First-principles data

Pt₃Ni₃Al₂ in Pmmm / PET-OMat-S (machine-learned potential) / lowest optical phonon at the zone centre (negative if imaginary): 77.63 cm⁻¹